Compound	Symmetry	Method	Remark	Enthalpy of formation [eV per atom]	experimental value
Ba1 Ga2 In2	I4/mmm	MS1	-	-0.47	-
ordered RbNa0.5Li0.5Se	P-4m2	r2SCAN	-	-1.33	-
Pd1 Rh5	P4/mmm	LDA	doubtful: it includes the strain energy of another functional's geometry	0.04	-
alpha-Ta2C	P-3m1	LAK	-	-0.73	formation enthalpy = -202.92 kJ/mol (298 K)
ordered Pb2CdSe1.5S0.5Te	Cm	MACE-MPA-0 (machine-learned potential)	-	-0.48	-
BeCu2GeSe4	I-42m	r2SCAN+rVV10	-	-0.42	-
ordered Mg0.75Zn0.25Se	P-43m	r2SCAN	-	-1.30	-
BaIrGe3	I4mm	WC	doubtful: it includes the strain energy of another functional's geometry	-0.58	-